compound	symmetry	case	method	result
SrHfS3	P3m1	-	DFT (PBE)	hole effective mass (harmonic mean over directions) 0.687 m_0
Mg2CdHgTe4	Cm	-1.5% biaxial strain in the (001) plane	mBJ	hole effective mass (harmonic mean over directions) 0.373 m_0
InAlPAs	Pmm2	+2% uniaxial strain along [100]	DFT (PBEsol)	hole effective mass (harmonic mean over directions) 0.176 m_0; strain energy Es 2.736 meV per atom; uniaxial stress σ (positive in tension) 1.828 GPa
PtTe2	-	sheet	DFT-LDA	hole effective mass (harmonic mean over directions) 0.463 m_0; mean 2D Young's modulus 64.35 N/m